Crystal & System & Theory & Remark & Length of the shortest arsenic–indium bond [Å] & Maximum bond distance r_max(As–In) [Å] & Bond length between surface As and adsorbate Ti [Å] \\
\hline
pristine InAs (110) facet & surface As atom (bonded to 3 In, and to Ti of the adsorbate; 0.4 Å below the adsorbate-free surface's top heavy atom) beside the adsorbed product of the step TiCl4 → TiCl3* + Cl*, coverage = 0.64/nm2 & r2SCAN+rVV10 & the product may have lower forms & 2.68 & 2.78 & 2.43 \\